| Formula | Space group | Case | Functional | Result |
|---|---|---|---|---|
| Li2Mg4S5 | P-3m1 | - | LDA | 1/α at 30.4 nm (TDDFT) 793.1 nm; 1/α at 58.4 nm (TDDFT) 29.1 nm; reflectance at a wavelength of 30.4 nm from time-dependent density functional theory 0.11 %; reflectance at a wavelength of 58.4 nm from time-dependent density functional theory 5.9 %; attenuation length at λ = 30.4 nm normalized to its value at λ = 58.4 nm 27.3 |
| Ge2BiP3 | Pnma | temperature: 300, bands: hse06, carriers: holes, doping: 19 | strained cells' stresses (r2SCAN+rVV10) | AMSET input longitudinal modulus 61 GPa |
| Li2TaVO6 | R3 | - | r²SCAN | electronic contribution to the dielectric constant from r2SCAN 5.33 |
| YCo4P3 | P4/mmm | - | r²SCAN | volume per atom 12.7 Å³/atom |
| D1a MoNi4 | - | - | r²SCAN | heat of formation -0.04 eV atom⁻¹ |
| Ni2BiTe | P-6m2 | - | phonons alone in PBEsol, at 300 K | electron mean free path λ (300 K) 6.9 nm |
| AgC2O2 | C2/m | - | r2SCAN+rVV10 | static εr 12.9 |
| LuOs2Si2 | I4/mmm | wavelength: 633, thickness: 10 | GGA-PBEsol | lowest plasma energy ħω_p over all polarisations 4.62 eV; intermediate principal plasma energy normalized to the largest 0.84; reflectivity at 633 nm 41 %; localised surface plasmon Q factor (−ε1/ε2) for 633 nm light 0.00; L* 69; a* 4 |